Computed values

monoclinic HfO2 (P21/c, monoclinic), point defect Mo_i, net spin moment: 1 μB for charge +3, 2 μB for charge +2, metastable defect configuration for charge +3
functional: HSE06
remark: the host also self-traps holes; such energies were too low in their lab check
vertical emission energy for radiative hole capture at charge state +2: 1.63 eV
vertical photoionization energy for hole emission from charge state +3: 3.55 eV